Q: What does DFT (PBEsol) give for NbVO4 [Pmc21] (remark: doubtful: the cell and its end members may not have kept one structure)?
A: The excess enthalpy over a mechanical mixture of Pnma VO2 and Pnma NbO2 is -40.44 meV per atom.